## Sn₄SiGe₅ [Imm2, orthorhombic], Sb_Sn (site 2 of 4), 12.5% Sb doping
PBE+D3(BJ) results
density of states N(E) averaged over approximately EF ± 0.4 eV: 0.181 states/eV per atom

## MoZn7 [Fm-3m]
PBEsol results
a: 7.653 Å